First-principles data

crystal  symmetry  case  method  remark  result
clean (111) surface of copper  -  C atom (in C6H15InN; bonded to 3 H and N; one of 2 alike) of reacted (3-dimethylaminopropyl)dimethylindium (split into C6H15InN (on Cu) and CH3 (on Cu)), coverage 1.14 per nm²  RPBE ΔSCF on r²SCAN+rVV10 geometries  its lab check passed, but had no case like this; other products may be lower  C 1s XPS peak position on a Fermi-referenced binding-energy scale calibrated with one measured line 285.68 eV
wurtzite Al0.67Sc0.33N alloyed with Y at 8.33% of the cation sites  -  (0001) film at +1% biaxial strain, one quasi-random Al28Sc16Y4N48 cell, lowest unconstrained path found for polarization reversal in 48 formula units  HSE06 on r²SCAN+rVV10 geometries  -  calculated electronic band gap (at the transition state) 3.49 eV
V_O–2H complex near the interface of a-Al2O3 on a-SiO2  -  1.2 Å into the amorphous Al2O3 from interface 1  r2SCAN  one site in one model; a metastable level in HSE06; the defect moves or rebonds away from this site; the same calculation in HSE06 missed its lab check  (+2/+1) charge transition level above the VBM of amorphous Al2O3 3.65 eV
monoclinic HfO2  P21/c  interstitial Ti, charge +1, spin 1/2, about Ci symmetry, nucleus: Ti with 6 O at 2.02 to 2.52 Å and 2 Hf at 2.51 Å, part of the defect and with the most spin  PBEsol on HSE06 geometries  transition-metal guests' couplings missed their lab check; the orbital term is left out, and may be large  axial component of the ⁴⁷Ti hyperfine tensor, (A∥ − a_iso)/2 -7.62 MHz
bulk InF3  R-3c  etch reaction InF3(s) + 2 CH4(g) → InF(CH3)2(g) + 2 HF(g)  HSE06-D3(BJ)//r²SCAN+rVV10  only r2SCAN+rVV10 has a lab check's verdict  ΔE_rxn per atom removed (overall reaction) 4.42 eV
the reaction CoCp(CO)2* → Co(CO)2* + (Cp)* on Si-terminated CoSi2(111)  -  -  harmonic transition-state theory on optB88-vdW//rev-vdW-DF2  the same calculation in rev-vdW-DF2 missed its lab check on barriers; DFT didn't follow the whole path  log10 k_f(200 °C) in s⁻¹ 6.3; log10 k_f(300 °C) in s⁻¹ 7.5; log10 k_f(400 °C) in s⁻¹ 8.4; log10 of the backward rate constant in site⁻¹ s⁻¹ at 300 °C and unit coverages 0.5; log10 of the reactive sticking coefficient at 300 °C -0.2
amorphous InGaZnO4 (a-InGaZnO4)  -  O atom (bonded to 2 In and 1 Ga; 3.77 Å from the defect) (the lower in coupling of 2 such) at interstitial H (charge +1; as a hydroxyl; nearest metals Ga at 2.3 Å, In at 2.7 Å, In at 2.8 Å, Ga at 2.8 Å and In at 3.0 Å)  r2SCAN  such values missed their lab check; a learned potential made the glass  ¹⁷O NMR quadrupolar coupling parameter C_Q 5.72 MHz; asymmetry parameter of the nuclear quadrupole interaction 0.39
Ce-substituted Pca2₁ Hf0.5Zr0.5O2, 6.25% of cation sites  -  (001) film at +1% biaxial strain, one quasi-random Hf15Zr15Ce2O64 cell, single domain, axis 1 the long one and 3 along the polarization as counted from fluorite  r²SCAN+rVV10  not checked against measurements  C44 87 GPa; C55 81 GPa; C66 115 GPa
bare (100) face of TiN  -  (1-ethyl-1,4-cyclohexadiene)(ethylbenzene)ruthenium adsorbed on a full inhibitor layer of trimethoxy(propyl)silane (bound by Si(nPr)(OMe)3 → SiC5H13O2* + CH3O*; 1.7 per nm²), less one molecule per cell,, 1.78 nm² cell  r²SCAN+rVV10  -  shortest distance from the molecule's H to the surface's Ti 2.50 Å; vertical position of the precursor's Ru atom relative to the topmost non-hydrogen atom of the unperturbed layer, positive above 0.6 Å; Bader charge of the adsorbate -0.05 e
hydroxylated α-cristobalite SiO2(101) with 4.9 single silanols per nm²  -  etch step H(g) → H (on its neighbour O), with none of the surface's bonds parted (the first reaction of H• near the Si-O back bond of (*O)2(*S)SiF; S in place of one of the site's O neighbours), 1.63 nm² cell  transition-state theory on HSE06-D3(BJ)//r²SCAN+rVV10  this method missed its lab check on barriers; another bond may react more easily; semilocal DFT tends to lower or remove radicals' barriers  log10 of the reaction rate per free site (s⁻¹) from the gas at 1 Torr and 25 °C -22.6; log10 of the reaction rate per free site (s⁻¹) from the gas at 1 Torr and 250 °C -10.8; log10 of the reaction rate per free site (s⁻¹) from the gas at 1 Torr and 600 °C -4.4
SnS-structured monolayer GeS  -  at +2% biaxial strain, in a form with the cell's two metals shifted opposite ways, on the polar form's lattice  r2SCAN  not checked against measurements  energy relative to the polar phase 237.53 meV per 4-atom cell
a-Al2O3 with a surface OH coverage of 7.2 per nm²  -  reaction O-H* + Mo(MeCp)(CO)2(NO) → O-Mo(CO)2(NO)* + MeCpH (Mo(MeCp)(CO)2(NO) = dicarbonyl(methylcyclopentadienyl)(nitrosyl)molybdenum) at a full inhibitor layer of aniline (bound by aniline + OH* → C6H6N* + H2O; 4.5 per nm²), less one molecule per cell,, 1.11 nm² cell, gas at 10 Pa  transition-state theory on HSE06-D3(BJ)//r²SCAN+rVV10  not checked against measurements; from a constrained structure, not a true saddle; one patch of a glass that a learned potential made; the final products' energy is unknown; the slab has a lower form; with estimated vibrations  log10 of the site-normalized net reaction rate in s⁻¹ at 150 °C, with competing channels neglected -53.3; log10 of the site-normalized net reaction rate in s⁻¹ at 250 °C, with competing channels neglected -43.5; log10 of the site-normalized net reaction rate in s⁻¹ at 350 °C, with competing channels neglected -36.9
c-indium oxide  -  In-site Cu, on the In site with 6 O neighbours at a mean 2.18 Å, net spin 2 μB at charge 0 and 1 μB at charge -1, in a metastable form at charge -1  r2SCAN  one charge would lose its carrier to a band; from an extrapolated curve; such barriers missed their lab check, and real ones can be far lower  nonradiative electron capture barrier in the Marcus approximation, charge state 0 before capture 0.21 eV
HfO2:Sc (Pca2₁, 6.25% cation-site substitution, 1.56% of O sites vacant for charge balance)  -  (111) film at -2% biaxial strain, one quasi-random Hf30Sc2O63 cell  r2SCAN  not checked against measurements  average low-frequency dielectric constant at constant strain 20.2; static relative permittivity ε_r along the film normal at constant strain 21.3; average high-frequency dielectric constant ε_∞ 4.69; static dielectric constant for E ∥ a (long axis), clamped cell 18.1; clamped static relative permittivity along b 21.3; ε_c at fixed strain (static, polar axis) 21.3
wurtzite GaN (10-10) slab model (space group P63mc, 8 cation layers, no substrate)  -  bare  r²SCAN+rVV10  not checked against measurements  avg. bond length of surface N (CN = 3) 1.86 Å; Bader partial charge averaged over surface nitrogen atoms bridging 3 cations -1.54 e; avg. bond length of surface N (CN = 4) 1.94 Å; Bader partial charge averaged over surface nitrogen atoms bridging 4 cations -1.59 e
BO + H⁺ + 2e⁻ channel in the electron ionization of gas-phase B(O)H  -  -  r²SCAN-D4//ωB97X-D3(BJ)  not checked against measurements  E_th (thermochemical, 0 K) 18.17 eV
an extra Li atom in amorphous Si4O5N2  -  charge 0, mean over cells  r2SCAN  a learned potential made the glass; charge or spin leaves the guest in some cells  Bader charge of Li in the initial-state minimum before the hop 0.92 e; total spin magnetic moment at the initial NEB endpoint 1 μB; shortest interatomic distance to Li in the initial state of migration 1.96 Å; strain energy of the glass in the initial state of migration 2.85 eV
CF3CO adsorbed on Rh(111) already carrying 6.0 O adatoms per square nanometre  -  1.01 nm² cell  r²SCAN+rVV10//rev-vdW-DF2  the same calculation in rev-vdW-DF2 missed its lab check on clean surfaces; the slab's lower magnetic state isn't used  E_form using H2O, CH4, HF and H2 gases as references 4.04 eV; shift in adsorption energy vs. the clean surface (positive if weaker) 0.35 eV
bare Ru(0001)  -  MoO2Cl2 adsorbed on a full inhibitor layer of 3-hexyne (bound by hexyne → C6H9* + ½ H2; 3.2 per nm²), less one molecule per cell,, 1.57 nm² cell  r²SCAN+rVV10  -  nearest-neighbor distance from the molecule's Mo to inhibitor H 3.16 Å; vertical position of the precursor's Mo atom relative to the topmost non-hydrogen atom of the unperturbed layer, positive above 2.1 Å; Bader charge of the adsorbate -0.33 e
B substituting for Si at the (111) twin boundary in MnP-type NiSi  -  substituting on the most open Si site, one solute atom per 1.14 nm²  r2SCAN  not checked against measurements  bulk-to-segregation-site energy difference for the solute, substitutional in bulk NiSi as reference (negative = exothermic segregation) 0.03 eV
Si(001)-(2×1):H with rebonded SB steps  -  reaction Ge2H6(g) + H* → GeH3* + GeH4(g) (exchange with a surface group; the molecule's Ge atom gives one of its own H atoms to the leaving group, and takes the surface's) at a surface Si atom that is rebonded to a step, 4.73 nm² cell  rev-vdW-DF2//r²SCAN+rVV10  not checked against measurements; the saddle covers only part of the step  ΔE‡ (from the adsorbed state) 1.38 eV; transition state energy with respect to the isolated reactants 1.02 eV; reverse activation energy from the adsorbed products 1.40 eV; overall barrier height, largest energy difference between any state and a later, higher one, counting desorption 1.38 eV
gas-phase protolysis Ir(EtCp)(chd) + HI → Ir(chd)I + EtCpH  -  EtCpH: 1-ethylcyclopentadiene, chd: 1,3-cyclohexadiene  ωB97X-D3(BJ)  -  entropy of the singlet transition state relative to the separated reactants at 298 K and 1 bar -153.3 J/(mol K); ZPE(TS) − ΣZPE(isolated reactants) for the singlet path 11.4 kJ/mol
zinc-blende indium phosphide  F-43m  complex of P-site N and P-site O, charge 0, Cs symmetry, local vibrational mode: the 6th highest of 6, in a phonon gap  r2SCAN  its lab check passed, but had no case like this  ν_harm 190 1/cm; harmonic LVM frequency with the defect's ¹⁶O replaced by ¹⁸O 184 1/cm
gaseous Ru(CO)2(N2)⁻  -  doublet, anion of: dicarbonyl(dinitrogen)ruthenium  ωB97X-D3(BJ)  -  distance from the Ru centre to the nearest ligand C atom 1.805 Å; longest center-to-ligand Ru–C distance 1.848 Å; central atom–ligand distance d(Ru–N) 2.002 Å; θ_C-Ru-C 91 deg; narrowest C–Ru–N angle 104 deg; max. bond angle C-Ru-N 166 deg